First-principles data

HSE06 predicts that delafossite AgScO2 (R-3m) has a formation enthalpy of -2.39 eV per atom.
r2SCAN+rVV10 predicts that NbTe4 (P4/mcc) has a formation enthalpy of -0.37 eV per atom.
r2SCAN+rVV10 predicts that BeKB<sub>3</sub>C<sub>2</sub> (P2<sub>1</sub>2<sub>1</sub>2<sub>1</sub>) has a formation enthalpy of 0.03 eV per atom.
r2SCAN predicts that PdSrP (P6<sub>3</sub>/mmc) has a formation enthalpy of -1.12 eV per atom.